With r2SCAN on r2SCAN+rVV10 geometries, we obtain for a C atom (in C16H40N4Ta; bonded to 2 H, N and C; one of 6 alike) of reacted Ta(NtBu)(NEt2)3 (turned into C16H40N4Ta (with H from the slab, on O)) on monoclinic HfO₂(1̄11) hydroxylated to 2.3 bridged and 2.3 terminal OH groups/nm² (surface coverage 0.57 nm⁻²) (remark: other products may be lower) a ground-state q_Bader(C) of 0.33 e, a Bader charge of C with the core hole (hole charge included) of -0.74 e, an adsorbate's uptake of Bader electrons in response to core ionisation (overstates the charge transfer) of 0.08 and a spread of initial-state C 1s binding-energy shifts over like sites (maximum minus minimum) of 0.68 eV.
Calculations on a C atom (bonded to 3 H and N) of intact adsorbed MeNH2 on Ir(111) with a quarter monolayer of O adsorbed at fcc hollows in a (2×2) pattern (surface coverage 0.98 nm⁻²) with r2SCAN on r2SCAN+rVV10 geometries yield a ground-state q_Bader(C) of 0.31 e, a Bader charge of C with the core hole (hole charge included) of -0.80 e and an adsorbate's uptake of Bader electrons in response to core ionisation (overstates the charge transfer) of 0.33.